Simulation summary

rhombohedral MoS2, rhodium-on-molybdenum substitution (Rh_Mo) by DD-RSH-CAM -> d_min(Rh–S), q = -2 2.28 Å, off-centre displacement of the Rh atom at charge -2 0.65 Å